First-principles data

[transition-state theory on r2SCAN+rVV10] a-HfO₂ with a surface OH coverage of 6.7 per nm², reaction O-H* + HfCl4 → O-HfCl3* + HCl at a full inhibitor layer of benzoic acid (bound by PhCOOH + OH* → C7H5O2* + H2O; 5.0 per nm²), 1.19 nm² periodic slab, gas held at 10 Pa (remark: not checked against measurements; from a constrained structure, not a true saddle; one patch of a glass that a learned potential made; the final products' energy is unknown; with estimated vibrations): log10 of the net rate per site in s⁻¹, ignoring competing reactions (150 °C) = -42.2, log10 of the net rate per site in s⁻¹, ignoring competing reactions (250 °C) = -34.4, log10 of the net rate per site in s⁻¹, ignoring competing reactions (350 °C) = -29.1
[transition-state theory on rev-vdW-DF2//r2SCAN+rVV10] amorphous Si3N4 with 4.3 NH2 and 4.3 NH per nm², reaction Mo(C6H6)2 → Mo(C6H6)* + C6H6 at a full inhibitor layer of acetylacetone (enol) (bound by Hacac + NH2* → C5H7O2* + NH3; 3.4 per nm²), less one molecule per cell,, 1.16 nm² cell, gas at 10 Pa (remark: not checked against measurements; an unconfirmed saddle; an upper limit; its edge-sharing tetrahedra may be unusually reactive; one patch of a glass that a learned potential made; the slab has a lower form; with estimated vibrations): log10 of the rate constant of the reaction from the adsorbed state in s⁻¹ (250 °C) = -10.4
[transition-state theory on rev-vdW-DF2//r2SCAN+rVV10] bare W(110), reaction [C6H13F3NSi]* + Hf(NMe2)4 → NMe2* + [C6H13F3NSi]Hf(NMe2)3* (Hf(NMe2)4 = tetrakis(dimethylamido)hafnium) at a full inhibitor layer of (dimethylamino)dimethyl(3,3,3-trifluoropropyl)silane (bound by SiMe2(C2H4CF3)(NMe2) → SiC6H13NF3* + CH3*; 1.3 per nm²), 1.48 nm² cell, gas at 10 Pa (remark: not checked against measurements; an unconfirmed saddle; other bonds change too; the reference layer relaxed to a lower form; with estimated vibrations): log10 of the net rate per site in s⁻¹, ignoring competing reactions (150 °C) = -25.7, log10 of the net rate per site in s⁻¹, ignoring competing reactions (250 °C) = -22.1, log10 of the net rate per site in s⁻¹, ignoring competing reactions (350 °C) = -19.6
[transition-state theory on rev-vdW-DF2//r2SCAN+rVV10] α-cristobalite SiO2(101) with 4.9 NH2 per nm², (cyclopentadienyl)tris(dimethylamido)hafnium adsorbed, 1.63 nm² cell, gas at 10 Pa (remark: not checked against measurements; the slab has a lower form; the surface is metastable, as it has a lower form): log10 of the equilibrium fractional coverage by the intact molecule, ignoring reactions (250 °C) = -8.5
[transition-state theory on rev-vdW-DF2//r2SCAN+rVV10] clean (100) surface of TiN, reaction [C8H17S]* + Mo(CO)6 → [C8H17S]Mo(CO)5* + CO at a full inhibitor layer of 1-octanethiol (bound by OctSH → C8H17S* + ½ H2; 5.6 per nm²), less one molecule per cell,, 1.78 nm² periodic slab, gas held at 10 Pa (remark: not checked against measurements; from a constrained structure, not a true saddle; its electronic state is in doubt; the reference layer relaxed to a lower form; with estimated vibrations): Arrhenius activation energy of the reaction from the adsorbed state (250 °C) = 3.41 eV, log10 of the rate constant of the reaction from the adsorbed state in s⁻¹ (250 °C) = -22.2
[optB88-vdW//r2SCAN+rVV10] bare Cu(111), reaction Ru(EtCp)2 → C14H17Ru* + H* (by C-H scission; Ru(EtCp)2 = bis(ethylcyclopentadienyl)ruthenium) at a full inhibitor layer of p-toluidine (bound by toluidine → C7H8N* + ½ H2; 4.0 per nm²), 1.48 nm² cell (remark: not checked against measurements): transition-state energy (relative to the separated reactants) = 1.87 eV, activation barrier (from the adsorbed state) = 2.69 eV, shift of the transition-state energy by the inhibitor (inhibited less uninhibited surface, each at its best site) = 1.70 eV, reaction energy (from the separated reactants to the adsorbed products) = 1.29 eV
[rev-vdW-DF2//r2SCAN+rVV10] bare Ru(0001), reaction [C5H14NSi]* + HfCp2Me2 → Me* + [C5H14NSi]Hf(C5H5)2Me* (HfCp2Me2 = bis(cyclopentadienyl)dimethylhafnium) at a full inhibitor layer of (dimethylamino)trimethylsilane (bound by SiMe3(NMe2) → SiC5H14N* + ½ H2; 1.9 per nm²), less one molecule per cell,, 1.57 nm² cell (remark: not checked against measurements): reaction energy (from the separated reactants to the adsorbed products) = -0.17 eV
[optB88-vdW//r2SCAN+rVV10] bare Mo(110) slab, reaction C5H4N* + H2 → pyridine + H* at a full inhibitor layer of pyridine (bound by pyridine → C5H4N* + ½ H2; 4.6 per nm²), supercell area of 1.54 nm² (remark: r2SCAN+rVV10 missed its lab check on layers' densities and losses): reaction energy (from the separated reactants to the adsorbed products) = 0.43 eV, reaction energy (from the separated reactants to the separated products) = 0.85 eV, desorption energy of the gaseous product = 0.42 eV